Calculated properties

With HSE, we obtain for cuprite dicopper oxide(111) surface (9.8 Å film) a calculated E_g (direct) of 1.894 eV. In the lab, bulk Cu2O (Pn-3m) shows a band gap of 2.2 eV (direct).
With r2SCAN+rVV10, we obtain for Nb_{Pt} (site 4 of 4) in Pt4S3Se5 (P3m1) (1 in 12) a mean density of states in a window of roughly ±0.4 eV centred on E_F of 0.200 states/eV per atom.
Calculations on E-phase TiNiSi with MS2 (remark: doubtful: it includes the strain energy of another functional's geometry) yield a formation enthalpy of -0.76 eV per atom.
Calculations on Ga3InN4 (Cm) with r²SCAN yield a calculated density of 6.346 g/cm³, an average nearest-neighbor distance of 1.966 Å, a lattice parameter a of 22.07 Å, a length of lattice vector b of 3.271 Å, a c-axis lattice parameter of 5.701 Å and a β (conventional cell) of 104.8 degrees.